Computed values

When Ca2Sc2O5 (P4/mmm) is calculated with rigid-ion Morse (force field), the shear modulus (Hill average) is 52.03 GPa, the Young's modulus (Hill average) is 138.3 GPa, the elastic constant C11 is 283.4 GPa, the elastic constant C12 is 158.1 GPa, the elastic constant C13 is 49.03 GPa and the elastic constant C33 is 196.2 GPa.